Calculated properties

Si-site Sn at the Σ11 symmetric tilt grain boundary with (113) boundary plane and [1-10] tilt axis in fluorite CoSi2, solute coverage of one atom per 0.94 nm² by r2SCAN (remark: not checked against measurements) -> segregation energy from a substitutional site in bulk CoSi2 (negative if bound) (most stable site) -0.94 eV
Cl substituting for Co at the coincidence interface of Si-terminated CoSi2(111) with β-Si3N4(0001), one impurity atom per 0.49 nm², near-coincidence match of 4:1 surface cells, in-plane rotation 0°, misfit accommodated by straining Si3N4 -1.2% and -1.2% by RPBE (remark: not checked against measurements; an idealized interface, with no sites tried inside the Si3N4; the solute relaxes over 1 Å off that site) -> segregation energy from a substitutional site in bulk CoSi2 (negative if bound) (most stable site) -1.22 eV
aluminum substituted for silicon at the coincidence interface between silicon-terminated CoSi2(111) and tantalum-terminated WC-structured TaN(0001), one impurity atom per 0.86 nm², near-coincidence match of 7:12 surface cells, in-plane rotation 10.9°, misfit accommodated by straining TaN -2.2% and -2.2% by RPBE (remark: not checked against measurements; an idealized interface, with no sites tried inside the TaN) -> segregation energy from a substitutional site in bulk CoSi2 (negative if bound) (most stable site) -0.32 eV
Cl substituting for Co at the coincidence interface of Si-terminated CoSi2(111) with Ti(0001), 0.86 nm² of interface per solute atom, supercell with 7:12 surface cells, rotation angle 10.9°, in-plane strains in Ti of -2.2% and -2.2% by r2SCAN (remark: not checked against measurements; an idealized interface, with no sites tried inside the Ti; the partner has distorted; a lower, rearranged form isn't counted; the host has moments that may be an artifact; the interface was relaxed in a higher electronic state) -> segregation energy from a substitutional site in bulk CoSi2 (negative if bound) (most stable site) -0.59 eV